r2SCAN with spin–orbit coupling gives AgVF6 in P42/mcm (remark: The undoped crystal's own electrons and holes change the coefficient by 10 μV/K or more up to 10¹⁹ per cm³ at 900 K, and the second set's often at heavier doping and lower temperature too. Those values hang on the gap, and on giving electrons and holes the same relaxation time. r2SCAN usually makes a gap too narrow. HSE06 gives these bands a gap of 2.40 eV; The holes are so heavy that they may hop rather than move in bands, which the calculation assumes) a undoped carriers of each sign (600 K) of 2.5e+16 per cm³ and a undoped carriers of each sign (900 K) of 2.6e+18 per cm³.
r2SCAN with spin–orbit coupling gives HoAgPb in P63mc (remark: The undoped crystal's own electrons and holes change the coefficient by 10 μV/K or more up to 10²⁰ per cm³ at 300 K, up to 10²¹ at 600 K and up to 10²¹ at 900 K, and the second set's often at heavier doping and lower temperature too. Those values, of which some even have their sign reversed, hang on the overlap, and on giving electrons and holes the same relaxation time. r2SCAN can close a real gap) a undoped carriers of each sign (300 K) of 4e+20 per cm³, a undoped carriers of each sign (600 K) of 4.3e+20 per cm³ and a undoped carriers of each sign (900 K) of 4.8e+20 per cm³.
HSE06 with spin–orbit coupling predicts that MgTiNi2Sb2 in I-42d has a undoped carriers of each sign (300 K) of 7.8e+14 per cm³, a undoped carriers of each sign (600 K) of 5.1e+17 per cm³ and a undoped carriers of each sign (900 K) of 6.4e+18 per cm³.
r2SCAN with spin–orbit coupling gives AgSbTeO6 in P-31c (remark: The undoped crystal's own electrons and holes change the coefficient by 10 μV/K or more up to 10¹⁸ per cm³ at 600 K and up to 10²⁰ at 900 K, and the second set's often at heavier doping and lower temperature too. Those values, of which some even have their sign reversed, hang on the gap, and on giving electrons and holes the same relaxation time. r2SCAN usually makes a gap too narrow. HSE06 gives these bands a gap of 1.85 eV) a undoped carriers of each sign (600 K) of 3.1e+17 per cm³ and a undoped carriers of each sign (900 K) of 4.4e+18 per cm³.
r2SCAN with spin–orbit coupling gives CuCdAlTe3 in Cm (remark: The undoped crystal's own electrons and holes change the coefficient by 10 μV/K or more up to 10¹⁸ per cm³ at 900 K, and the second set's often at heavier doping and lower temperature too. Those values hang on the gap, and on giving electrons and holes the same relaxation time. r2SCAN usually makes a gap too narrow. HSE06 gives these bands a gap of 1.36 eV) a undoped carriers of each sign (600 K) of 2.1e+15 per cm³ and a undoped carriers of each sign (900 K) of 1.1e+17 per cm³.
r2SCAN with spin–orbit coupling predicts that CaSb2Te4 in R-3m (remark: The undoped crystal's own electrons and holes change the coefficient by 10 μV/K or more up to 10¹⁸ per cm³ at 600 K and up to 10¹⁹ at 900 K, and the second set's often at heavier doping and lower temperature too. Those values, of which some even have their sign reversed, hang on the gap, and on giving electrons and holes the same relaxation time. r2SCAN usually makes a gap too narrow. HSE06 gives these bands a gap of 0.53 eV) has a undoped carriers of each sign (300 K) of 3.2e+15 per cm³, a undoped carriers of each sign (600 K) of 4.6e+17 per cm³ and a undoped carriers of each sign (900 K) of 3.9e+18 per cm³.
HSE06 with spin–orbit coupling gives CdGeAsP in I212121 a undoped carriers of each sign (600 K) of 2e+14 per cm³ and a undoped carriers of each sign (900 K) of 1.6e+16 per cm³.
HSE06 with spin–orbit coupling gives SrCdGe in Pnma a undoped carriers of each sign (300 K) of 8.3e+19 per cm³, a undoped carriers of each sign (600 K) of 1.2e+20 per cm³ and a undoped carriers of each sign (900 K) of 1.7e+20 per cm³.